First-principles data

Within PBE, silica (SiO2) in C2, No. 5 (biaxially strained by +1.5% in the (001) plane, cell otherwise fixed) (remark: doubtful) is found to have a reciprocal of the direction-averaged inverse hole effective mass of 4.591 m0 and a total energy per atom referenced to zero strain of 3.053 meV atom⁻¹.
ScInN2 in Pmn21, No. 31 (uniaxially strained by +2.4% along [001]) was studied in LDA, where its reciprocal of the direction-averaged inverse hole effective mass equals 1.008 m0, its total energy per atom referenced to zero strain equals 2.060 meV atom⁻¹ and its longitudinal stress in uniaxial tension (+) or compression (−) equals 1.996 GPa.
Within PBE, SnGe5Se2Te4 in Cm, No. 8 is found to have a reciprocal of the direction-averaged inverse hole effective mass of 0.224 m0.
Within GLLB-SC, NaAuBr2 in R-3m, No. 166 (external pressure of 1 GPa) (remark: doubtful) is found to have a reciprocal of the direction-averaged inverse hole effective mass of 1.064 m0.
Pb2ZrSnO6 in Pmm2, No. 25 was studied in PBE (remark: doubtful), where its reciprocal of the direction-averaged inverse hole effective mass equals 1.759 m0.
Al2InGaO6 in P-6m2, No. 187 was studied in PBE (remark: doubtful), where its reciprocal of the direction-averaged inverse hole effective mass equals 1.892 m0.
Within PBE, BaPbTi2O6 in Pmm2, No. 25 (remark: doubtful) is found to have a reciprocal of the direction-averaged inverse hole effective mass of 0.869 m0.
In3AlP4 in P-43m, No. 215 (-1.2% isotropic strain within the (001) plane) was studied in WC, where its reciprocal of the direction-averaged inverse hole effective mass equals 0.229 m0, its total energy per atom referenced to zero strain equals 2.349 meV atom⁻¹ and its direction-averaged in-plane stress σ_ip (positive for tension) equals -1.211 GPa.
zincblende aluminum arsenide in F-43m, No. 216 (+1.6% isotropic strain within the (110) plane) was studied in PBEsol, where its reciprocal of the direction-averaged inverse hole effective mass equals 0.220 m0.
Within PBE, Cd6HgTe7 in R3m, No. 160 (remark: doubtful: the gap is so narrow that the bands may be inverted) is found to have a reciprocal of the direction-averaged inverse hole effective mass of 0.076 m0.
PbSrZr2O6 in Amm2, No. 38 (lattice fixed to that of BaSrZr2O6) was studied in PBE (remark: doubtful), where its reciprocal of the direction-averaged inverse hole effective mass equals 1.545 m0.
Mo2SeTe3 in Imm2 was studied in rev-vdW-DF2 (remark: doubtful), where its reciprocal of the direction-averaged inverse hole effective mass equals 1.306 m0.
Within PBEsol, La2TaNbO8 in P2, No. 3 (uniaxially strained by +1% along [001]) is found to have a reciprocal of the direction-averaged inverse hole effective mass of 1.914 m0, a total energy per atom referenced to zero strain of 0.693 meV atom⁻¹ and a longitudinal stress in uniaxial tension (+) or compression (−) of 1.813 GPa.
Within GFN1-xTB (tight binding), ZrSi5N8 in Pm, No. 6 is found to have a reciprocal of the direction-averaged inverse hole effective mass of 2.101 m0, a shear modulus (VRH average) of 52.48 GPa, a polycrystalline Young's modulus (Hill) of 141.3 GPa, a Hill-averaged Poisson ratio of 0.346 and a longitudinal wave velocity of the polycrystalline aggregate of 8.111 km s⁻¹.
In2GaAlN4 in P3m1, No. 156 was studied in PBE, where its reciprocal of the direction-averaged inverse hole effective mass equals 0.293 m0.
cubic perovskite lead zirconate was studied in GLLB-SC, where its reciprocal of the direction-averaged inverse hole effective mass equals 0.611 m0.
Al2PAs in P3m1, No. 156 was studied in PBE+D3(BJ)-ATM, where its reciprocal of the direction-averaged inverse hole effective mass equals 0.358 m0.
NaIO2H2 in Cmcm was studied in LDA (remark: doubtful), where its reciprocal of the direction-averaged inverse hole effective mass equals 0.999 m0.
Within r²SCAN, Sr2SnZrO6 in P4/mmm (remark: doubtful) is found to have a reciprocal of the direction-averaged inverse hole effective mass of 1.386 m0.
Within rSCAN, Sn2AlTaO6 in P4/mmm, No. 123 is found to have a reciprocal of the direction-averaged inverse hole effective mass of 0.382 m0.
Within GFN1-xTB (tight binding), PbSi5N8 in Pm, No. 6 (remark: doubtful) is found to have a reciprocal of the direction-averaged inverse hole effective mass of 2.039 m0.
Within PBEsol, HgAg6Cl8 in Fm-3m, No. 225 is found to have a reciprocal of the direction-averaged inverse hole effective mass of 0.677 m0.
Within RPBE, SnSi3O8 in P3 (remark: doubtful) is found to have a reciprocal of the direction-averaged inverse hole effective mass of 2.286 m0.
Within mBJ, Mg2Zn3O5 in Imm2, No. 44 is found to have a reciprocal of the direction-averaged inverse hole effective mass of 1.520 m0.
boron nitride (BN) in P63/mmc, No. 194 (+0.5% isotropic strain within the (0001) plane) was studied in GLLB-SC (remark: doubtful), where its reciprocal of the direction-averaged inverse hole effective mass equals 1.457 m0.
As measured, CdS (P63mc) has a hole mass of 0.8 m_e (300 K). zincblende cadmium sulfide in F-43m, No. 216 was studied in PBE, where its reciprocal of the direction-averaged inverse hole effective mass equals 0.296 m0.
SnZnTeSe in R3m, No. 160 was studied in PBE (remark: doubtful: the gap is so narrow that the bands may be inverted), where its reciprocal of the direction-averaged inverse hole effective mass equals 0.280 m0.
KYZr2O6 in P4/mmm, No. 123 was studied in SCAN (remark: doubtful), where its reciprocal of the direction-averaged inverse hole effective mass equals 1.347 m0.
Within rev-vdW-DF2, germanium monoxide (GeO) in P4/nmm, No. 129 is found to have a reciprocal of the direction-averaged inverse hole effective mass of 1.350 m0.
Within PBE+D3(BJ), orthorhombic silicon disulfide in Ibam, No. 72 is found to have a reciprocal of the direction-averaged inverse hole effective mass of 1.530 m0.
In the lab, unstrained C (diamond, Fd-3m) shows a hole mass of 0.75 m_e (300 K, density-of-states). Within PBE+D3, diamond (carbon) (-1% isotropic strain within the (001) plane) is found to have a reciprocal of the direction-averaged inverse hole effective mass of 0.341 m0, a total energy per atom referenced to zero strain of 4.170 meV atom⁻¹ and a direction-averaged in-plane stress σ_ip (positive for tension) of -11.98 GPa.
Within PBE, Sc2InGaO6 in R32, No. 155 (R32-type order, 100% pairs of dissimilar atoms) (remark: doubtful) is found to have a reciprocal of the direction-averaged inverse hole effective mass of 2.190 m0.